| crystal | space group | case | method | strain energy [meV/atom] | stress in shear [GPa] |
|---|---|---|---|---|---|
| Al₂In₃P₂As₃ | Imm2, #44 | +3% shear deformation between [100] and [001] | MS0 | 3.192 | 1.457 |